1. monoclinic YSc3Hf4Ag4 (space group No. 8): r²SCAN+SOC (remark: doubtful: it includes the strain energy of another functional's geometry) energy of mixing from ScHfAg and YHfAg in the Cmcm structure 8.022 meV/atom